Computed values

melonite (nickel ditelluride) was studied in r²SCAN+rVV10, where its width of the energy range where the principal components of Re ε differ in sign equals 0.00 eV and its mean ε2 over 800–2500 nm (interband only, no Drude term) equals 42.
Sc2TiPt2In3 (space group Amm2, #38) was studied in r2SCAN, where its width of the energy range where the principal components of Re ε differ in sign equals 0.00 eV and its mean ε2 over 800–2500 nm (interband only, no Drude term) equals 37.
Within r²SCAN+rVV10, La6PtSe5 (space group C2/m) is found to have a width of the energy range where the principal components of Re ε differ in sign of 0.00 eV and a mean ε2 over 800–2500 nm (interband only, no Drude term) of 29.
Within r2SCAN, La2Pd4AuSn3 (space group P-4m2, #115) is found to have a width of the energy range where the principal components of Re ε differ in sign of 0.00 eV and a mean ε2 over 800–2500 nm (interband only, no Drude term) of 31.
Within r2SCAN, Na2HfReO6 (space group I4/m, #87) is found to have a width of the energy range where the principal components of Re ε differ in sign of 0.00 eV and a mean ε2 over 800–2500 nm (interband only, no Drude term) of 0.30.
Y2Cu3AgAl4 (space group P-4m2, #115) was studied in r2SCAN, where its width of the energy range where the principal components of Re ε differ in sign equals 0.00 eV and its mean ε2 over 800–2500 nm (interband only, no Drude term) equals 30.
Mg2Zn2Ga3 (space group C2/m, #12) was studied in r2SCAN, where its width of the energy range where the principal components of Re ε differ in sign equals 0.00 eV and its mean ε2 over 800–2500 nm (interband only, no Drude term) equals 59.
Within r2SCAN, Sc2IrPd3Sn4 (space group P-4m2, #115) is found to have a width of the energy range where the principal components of Re ε differ in sign of 0.00 eV and a mean ε2 over 800–2500 nm (interband only, no Drude term) of 35.